Computed values

hydrolytic Zr–N bond cleavage with H3O⁺ in acidic aqueous solution (oxidised zirconium nitride surface modelled as a ZrF3-NHZr(OH)3 cluster), 3 extra explicit H2O, [etchant] = 1 M, hydrolysis pathway by LC-ωPBE-D3(BJ)/SMD//B3LYP-D4 (remark: this method missed its lab check; includes the metal's uptake of water; the metal may hold too few waters; forms with a further bridge, which can be much lower, were left out) → Gibbs energy of the reactant complex relative to the separated reactants (25 °C) -189.6 kJ/mol, Gibbs energy of the transition state relative to the separated reactants (Zr-N breaks and H transfer, 25 °C) -121.8 kJ/mol
gold in place of an titanium atom in amorphous Ti38B25N37, sample mean, one value per site by PBEsol on r2SCAN geometries (remark: not checked against measurements; a learned potential made the glass) → substitution energy (against bulk Au and bulk Ti) 4.16 eV
N on O's site with added F near the interface of amorphous HfO2 on amorphous In2O3, 0.6 Å into the amorphous In2O3 from interface 1 by DFT-r2SCAN (remark: one site in one model; includes a wider rearrangement of the stack; its depth differs with its charge; not checked against measurements) → binding energy (positive if bound) relative to a free F atom (charge +1 before and after) 4.13 eV, binding energy (positive if bound) relative to a free F atom (charge 0 before and after) 3.88 eV
α-cristobalite SiO2(101) with a single-silanol density of 4.9 nm⁻², band of the antisymmetric C-H stretch of CH3 bonded to Ga (4 modes per cell) at the reacting site after the step Hf-O-H* + GaMe3 → Hf-O-GaMe2* + CH4 (earlier: HfCl4 binds at O-H and loses Cl as HCl, then H2O replaces the grafted group's Cl with OH, releasing HCl (three times)), lateral cell size 1.6 nm² by r2SCAN+rVV10 (remark: such values missed their lab check in r2SCAN+rVV10; the product may have lower forms) → harmonic wavenumber (intensity-weighted mean) 3109 cm-1, anharmonic wavenumber (Morse estimate) 2981 cm-1, harmonic wavenumber with D in place of H 2300 cm-1
interstitial-type O defect near the boundary of non-crystalline HfO2 on non-crystalline InGa3Zn2O8, 3.1 Å inward from interface 1 in amorphous HfO2, bonded to 1 Hf + 2 O at q = +2 and to 4 Hf at q = -2, Fermi level at a-InGa3Zn2O8 VBM, chemical potentials from O2 molecules by DFT-r2SCAN (remark: one site in one model; includes a wider rearrangement of the stack; not converged with the cell's size; its depth differs with its charge; not checked against measurements) → formation energy (charge -1) 1.86 eV
the reaction SiHCl3* → SiCl3* + H* on Ni/Si-terminated NiSi(111) precovered with 1.9 (EtCp) per nm², 1.54 nm² cell by rev-vdW-DF2 (remark: this method missed its lab check on clean surfaces' barriers; any barrier to entering the layer is left out; the saddle is mainly another motion than the bond's breaking) → energy of the transition state relative to the gas-phase reactant -0.22 eV
GaN (wurtzite), Zn content 8.33% and Zr content 8.33% of cation sites, (0001)-oriented film at -2% biaxial strain, single Ga40Zn4Zr4N48 special quasirandom structure, lowest unconstrained polarization-switching path found for 48 formula units by DFT-r2SCAN (remark: not checked against measurements) → switching barrier 107.4 meV per formula unit
monoclinic zirconium(IV) oxide (P2_1/c, #14), pair made of gallium incorporated on the zirconium sublattice and titanium incorporated on the zirconium sublattice, charge 0, spin 1/2, about C1 symmetry, nucleus: O with 1 Ga at 1.92 Å, 1 Ti at 2.02 Å and 1 Zr at 2.13 Å, 2.49 Å from the atom with the most spin by PBEsol on HSE06 geometries (remark: a lower, rearranged state exists) → isotropic ¹⁷O hyperfine coupling a -11.3 MHz, axial ¹⁷O hyperfine coupling b (A∥ = a + 2b) -12.2 MHz, quadrupole coupling eQVzz/h of ¹⁷O 3.78 MHz, net spin on the atom (in its Voronoi cell) 0.077 electrons
chlorinated α-Al2O3(0001) surface with 5.1 terminal Cl/nm² and 5.1 bridging OH/nm², etch step *AlCl + *OH + HF(g) → *AlCl-F + H2O(g) (HF turning OH into H2O), periodic slab with a lateral area of 1.37 nm² by r2SCAN+rVV10 → length of the new Al-F bond in the product 1.81 Å
V_Ga near the HfO2/(0001)-oriented GaN interface, interface 1: Ga-polar GaN(0001) against HfO2, site 3.5 Å into GaN with 4 N neighbours by HISS (remark: one site in one model; includes a wider rearrangement of the stack; a broken-symmetry spin state; the same calculation in HSE06 missed its lab check) → effective correlation energy U (charge 0) -0.26 eV
hydroxylated wurtzite ZnO(0001) with 5.6 bridging OH/nm², reaction O-H* + O-Zn(OH)* → (O)2Zn* + H2O (condensation; following O-H* + ZnMe2 → O-ZnMe* + CH4 and then O-ZnMe* + H2O → O-Zn(OH)* + CH4; the grafted Zn is bonded to one O and one OH of the surface), 1.08 nm² slab cell by transition-state theory on rev-vdW-DF2//r2SCAN+rVV10 (remark: not checked against measurements; may be largely strain; the polar slab has an unscreened field; the products lie above the transition state) → log10 of the rate constant of crossing the barrier in s⁻¹ (100 °C) -1.5, log10 of the rate constant of crossing the barrier in s⁻¹ (200 °C) 1.4, log10 of the rate constant of crossing the barrier in s⁻¹ (300 °C) 3.3, log10 of the rate constant of crossing the barrier in s⁻¹ (400 °C) 4.6
sinoite (disilicon dinitride oxide), vanadium incorporated on the silicon sublattice, charge 0, spin 1/2, about C1 symmetry, nucleus: Si with 1 O at 1.62 Å and 3 N at 1.71 to 1.73 Å, 3.07 Å from the atom with the most spin by r2SCAN on HSE06 geometries (remark: the isotropic part lacks core polarization) → isotropic ²⁹Si hyperfine coupling a -11.2 MHz, axial ²⁹Si hyperfine coupling b (A∥ = a + 2b) -0.66 MHz
hydroxylated anatase TiO2 (001) facet with 4.7 singly coordinated OH groups per nm², O atom (bonded to H and P; donating an H bond to O; O-P 1.57 Å) of intact adsorbed BuPO3H2, coverage 0.78 × 10¹⁴ cm⁻² by r2SCAN ΔSCF on r2SCAN+rVV10 geometries (remark: not checked against measurements; the real surface's full reconstruction is left out) → core-level O 1s binding-energy shift (relative to O bonded to H and P in gaseous BuPO3H2) -0.96 eV, initial-state part of the O 1s shift (relative to O bonded to H and P in gaseous BuPO3H2) 0.62 eV, final-state (screening) part of the O 1s shift (relative to O bonded to H and P in gaseous BuPO3H2) -1.58 eV
bixbyite yttrium sesquioxide, pair made of germanium incorporated on the yttrium sublattice and germanium incorporated on the yttrium sublattice, charge -2, on the Y site with 6 O at 2.25 to 2.33 Å and the Y site with 6 O at 2.28 Å, atom: Ge with 3 O at 1.86 to 2.10 Å, part of the defect by HSE06 ΔSCF on r2SCAN geometries (remark: such values missed their lab check) → core-level Ge 2p binding-energy shift (relative to Ge on Y's site at charge +1) -2.58 eV
indium gallium zinc oxide (P2/m, #10), pair made of aluminum incorporated on the gallium sublattice and interstitial fluorine, cation-ordered structure, total magnetic moment 3 μB for q = +2 and 2 μB for q = +1 by DD-r2SCAN (remark: the same atoms are lower as another defect) → transition level above valence band (+2/+1) 0.67 eV, transition level below conduction band (+2/+1) 3.41 eV
tetragonal strontium titanium trioxide, ruthenium incorporated on the titanium sublattice, charge 0, spin 1, about C1 symmetry, nucleus: Sr with 12 O at 2.65 to 2.87 Å, 3.39 Å from the atom with the most spin by DFT-HSE06 (remark: some of the distortion may be the host's own; the isotropic part lacks core polarization) → principal ⁸⁷Sr hyperfine value (smallest in size) -0.21 MHz, principal ⁸⁷Sr hyperfine value (middle in size) -0.25 MHz, principal ⁸⁷Sr hyperfine value (largest in size) -0.56 MHz